DFT results

compound, symmetry, system, theory, volume change [%]
Sr2ZrRuO6, I4/m, at 4.5 GPa, DFT (PBEsol), -2.439